DFT results

Crystal & Symmetry & System & Functional & Remark & Computed smallest direct gap [eV] \\
\hline
Tl2Au2Se3S & Amm2 & +2.4% uniaxial strain along [010] & HSE06 & doubtful & 1.245 \\